Simulation summary

We ran DFT-r2SCAN on orthorhombic LaMn2Ge2N (Cmmm) (+1% equibiaxial strain in (001)) and found that its V/N is 16.2 Å³/atom. When tetragonal Li6SbAs (P4/nmm) (SL with (m, n) = (2, 2)) is calculated with DFT-PBEsol, the V/N is 15.8 Å³/atom. We ran PET-OMAD-S (machine-learned potential) on CsLiH4N2 (Pm) and found that its V/N is 12.7 Å³/atom. When Mg3Zn2S5 (R3m) is calculated with PET-OMat-S (machine-learned potential), the V/N is 21.9 Å³/atom. We ran DFT-r2SCAN on orthorhombic TiMoRuPt (Ama2) and found that its V/N is 15.1 Å³/atom. We ran OFR2 on Pb3Ge2S3Se2 (R3m) and found that its V/N is 24.3 Å³/atom. We ran DFT-r2SCAN on hexagonal MoN2 (P63/mmc) (+0.8% axial strain in the [1-100] direction) and found that its V/N is 9.5 Å³/atom. When rhombohedral GaAlNP (R3m) (pressurized to 6 GPa) is calculated with TPSS, the V/N is 15.0 Å³/atom. We ran rev-vdW-DF2 on CsAlS2 (C2/c) and found that its V/N is 30.7 Å³/atom. When orthorhombic Ba2MgSe3 (Immm) is calculated with DFT-HSE06, the V/N is 31.0 Å³/atom. When tetragonal SrMgZnGa2 (I-4m2) (pressurized to 4 GPa) is calculated with PET-OMat-S (machine-learned potential), the V/N is 20.8 Å³/atom. When rhombohedral InAlO3 (R32) is calculated with PET-MAD-S 1.6+D3(BJ) (machine-learned potential), the V/N is 10.4 Å³/atom.